Simulation summary

1T-titanium disulfide
functional: GFN1-xTB (tight binding)
remark: doubtful: it relaxed to a cell whose proportions differ from the given one's by over 8%
density of states within about 0.4 eV of the Fermi level: 1.685 states/eV per atom
highest zone-centre vibration of the computed cell: 313.4 cm⁻¹

orthorhombic K2AuBrCl3 (space group No. 38)
functional: DFT-r2SCAN
remark: doubtful: a missing or small moment may come from starting with too little spin, or none
density of states within about 0.4 eV of the Fermi level: 0.329 states/eV per atom

tetragonal MnFeIn2 (space group No. 123)
functional: DFT (LDA)
density of states within about 0.4 eV of the Fermi level: 1.005 states/eV per atom
spin polarisation near the Fermi level: -48.61 %
largest spin moment on one atom: 2.812 μB

tetragonal CrRh4CuGa2 (space group No. 123), at a pressure of 7.5 GPa
functional: DFT-PBEsol
density of states within about 0.4 eV of the Fermi level: 0.640 states/eV per atom
highest zone-centre vibration of the computed cell: 287.4 cm⁻¹
largest spin moment on one atom: 2.271 μB

tetragonal Lu8Si5C (space group No. 82), with the lattice vectors of Sc8Si5C
functional: DFT-HSE06
density of states within about 0.4 eV of the Fermi level: 0.229 states/eV per atom

rhombohedral ZrW2N3 (space group No. 155), with the lattice vectors of TiW2N3
functional: SCAN
density of states within about 0.4 eV of the Fermi level: 0.311 states/eV per atom

tetragonal Mg4Cu4As3P (space group No. 107)
functional: DFT-PBEsol
density of states within about 0.4 eV of the Fermi level: 0.079 states/eV per atom
shear modulus (Hill average): 37.66 GPa
Young's modulus (Hill average): 98.88 GPa
highest zone-centre vibration of the computed cell: 293.0 cm⁻¹
energy of mixing from MgCuAs and MgCuP in the P4/nmm structure: 3.343 meV/atom
Poisson's ratio (Hill average): 0.313

cubic In4As3N (space group No. 221)
functional: rev-vdW-DF2
density of states within about 0.4 eV of the Fermi level: 0.538 states/eV per atom

trigonal Mo2SSe3 (space group No. 164), with the lattice vectors of Ti2SSe3
functional: SOGGA11
density of states within about 0.4 eV of the Fermi level: 0.671 states/eV per atom

tetragonal ScInBiO2 (space group No. 107)
functional: DFT (LDA)
density of states within about 0.4 eV of the Fermi level: 0.210 states/eV per atom

orthorhombic Y2CoNiIn4 (space group No. 38)
functional: HISS
density of states within about 0.4 eV of the Fermi level: 0.436 states/eV per atom
energy of mixing from YNiIn2 and YCoIn2 in the Cmcm structure: -1.639 meV/atom

tetragonal Mg2HfZr7Zn2 (space group No. 107)
functional: DFT-r2SCAN
density of states within about 0.4 eV of the Fermi level: 0.801 states/eV per atom